Computed values

hcp-Ru STGB (20-21)[1-210] with Si solute, 1 solute atom per 0.72 nm² by DFT-r2SCAN (remark: not checked against measurements; the host has moments that may be an artifact) => E_seg^FS (substitutional site in bulk Ru → most stable site on either fracture surface, negative = bound) -1.58 eV